First-principles data

We ran PET-OMat-S (machine-learned potential) on Cr5Ge3C (space group P63/mcm, hexagonal) (-3.6% [0001] uniaxial strain, lateral dimensions fixed) and found that its ΔE vs. the undeformed cell is 14.52 meV/atom and its longitudinal stress in uniaxial tension (+) or compression (−) is -11.23 GPa.
When Mg2Ge2P3As (space group Pm, monoclinic) (ε_[001] = -3%, uniaxial) is calculated with r²SCAN0, the ΔE vs. the undeformed cell is 5.626 meV/atom and the longitudinal stress in uniaxial tension (+) or compression (−) is -2.704 GPa.